Calculated properties

| crystal | symmetry | functional | result |
|---|---|---|---|
| CaYCuTe3 | P21/m | HSE06 | calculated Eg 1.07 eV |
| Fe₃VSc₂ | P6₃/mmc, hexagonal | r²SCAN | Bader partial charge averaged over Sc sites 1.41 e; Bader partial charge averaged over V sites 0.18 e; Bader partial charge averaged over Fe sites -1.00 e |
| AlInZn₂La | I4̄m2, tetragonal | r²SCAN | indium 5s occupation number per atom 1.2; DOS-weighted average of E − EF over occupied In 5s states -5.97 eV; indium 5p occupation number per atom 2.6; DOS-weighted average of E − EF over occupied In 5p states -2.97 eV; aluminum 3p occupation number per atom 2.5; DOS-weighted average of E − EF over occupied Al 3p states -2.88 eV |
| Al₂ZnAu₄Sc | R3̄m, rhombohedral | r²SCAN | Sc 3d partial density of states at the Fermi level per eV per Sc atom 1.01; Au 5d partial density of states at the Fermi level per eV per Au atom 0.085; Zn 3d partial density of states at the Fermi level per eV per Zn atom 0.007; Al 3p partial density of states at the Fermi level per eV per Al atom 0.43 |